At the RPBE//r2SCAN+rVV10 level, a full inhibitor layer of butylsilane (bound by SiH3(nBu) → SiC4H11* + ½ H2) on clean W(110) (inhibitor coverage 4.7 nm⁻² (molecules), 1.48 nm² cell) (remark: r2SCAN+rVV10 missed its lab check on layers' densities and losses; a denser layer of further products may form) shows a mean reaction energy per molecule of -1.41 eV and a reaction energy of re-inserting the least stable molecule into the layer of -0.69 eV.